[r2SCAN ΔSCF on r2SCAN+rVV10 geometries] amorphous SiO2 with a surface Si-CH3 density of 4.1 nm⁻², C atom (in a molecule with no bond to the surface; bonded to 2 H, N and C; one of 4 alike) of intact adsorbed Hf(NEtMe)4, coverage 0.69 per nm² (remark: not checked against measurements; one small patch, and a learned potential made the glass): C 1s chemical shift referenced to the carbon atom bonded to 2 H, N and C in the free tetrakis(ethylmethylamido)hafnium molecule = -0.71 eV, initial-state part of the C 1s shift (relative to C bonded to 2 H, N and C in gaseous Hf(NEtMe)4) = -0.06 eV, final-state (screening) part of the C 1s shift (relative to C bonded to 2 H, N and C in gaseous Hf(NEtMe)4) = -0.65 eV
[RPBE] atomic Si adsorbed on the Pd-terminated (10-11) facet of Pd2Si (structure type Fe2P), ideal cut, lowest-energy termination (remark: not checked against measurements; the crystal distorts easily, so it may depend on the cell): E_f^eff at 300 °C (relative to stoichiometric bulk) = 0.79 eV